DFT results

1. TiV3S4 in P-3m1, No. 164: r2SCAN meta-GGA atomic volume 15.8 Å³ per atom
2. Al2TaO5 in P2_1/c, No. 14: r2SCAN meta-GGA atomic volume 9.3 Å³ per atom
3. SrZn2MoN4 in Pc, No. 7: r2SCAN meta-GGA atomic volume 14.1 Å³ per atom
4. Mo9Si in P-4m2: r2SCAN meta-GGA atomic volume 15.4 Å³ per atom
5. Ca5YNi3O12 in C2, No. 5: r2SCAN meta-GGA atomic volume 11.7 Å³ per atom
6. ScTi3Mn4 in Im-3m, No. 229: r2SCAN meta-GGA atomic volume 16.0 Å³ per atom
7. CoNi4GeTe2 in R-3m: r2SCAN meta-GGA atomic volume 15.1 Å³ per atom
8. Ca5Te4Se in I4/m: SCAN atomic volume 31.1 Å³ per atom
9. Mg11Mn8Fe2Ge8VO40 in R-3m, No. 166: r²SCAN+U atomic volume 10.5 Å³ per atom
10. Ni2Pt3 in P4/m: r2SCAN meta-GGA atomic volume 13.6 Å³ per atom
11. FeAlGe in P4/nmm, No. 129: r2SCAN meta-GGA atomic volume 14.5 Å³ per atom
12. Zr3C in Fddd: r2SCAN meta-GGA atomic volume 19.4 Å³ per atom
13. Ti2VTeSe4 in P-1, No. 2: r²SCAN+rVV10 atomic volume 21.8 Å³ per atom
14. CaAg2Si in Cmcm, No. 63: r2SCAN meta-GGA atomic volume 20.1 Å³ per atom
15. LiCuTe in F-43m, No. 216: r²SCAN+rVV10 atomic volume 19.7 Å³ per atom
16. V5B2As in I4/mcm, No. 140: DFT (PBEsol) atomic volume 11.0 Å³ per atom